At the PBEsol level, monoclinic Al3 As2 B1 P2 [Cm] shows an incompressibility of 89 GPa.

At the r2SCAN level, Li2MgZrS4 [P2/m] shows an incompressibility of 57 GPa.